- α-aluminum(III) oxide, Ag_i defect, net spin 1 μB at charge +2 and 0 μB at charge +1: HISS (remark: the same atoms are lower as another defect; such values missed their lab check) relaxation energy (charge +2, from the geometry of charge +1) 1.37 eV, Huang Rhys factor (charge +2, from the geometry of charge +1) 18, effective phonon energy (charge +2, along the +2/+1 configuration coordinate) 66 meV, relaxation energy (charge +1, from the geometry of charge +2) 1.49 eV, Huang Rhys factor (charge +1, from the geometry of charge +2) 20, effective phonon energy (charge +1, along the +2/+1 configuration coordinate) 67 meV